We ran LAK on r2SCAN geometries on an O atom (bonded to 1 In, 1 Ga and 1 Zn at 1.78 to 2.15 Å) in low-density amorphous InGaZnO4 (5.53 g/cm³) (pristine, quenched model 4) (remark: such values missed their lab check; a learned potential made the glass) and found that its quadrupole coupling C_Q of ¹⁷O is 4.97 MHz.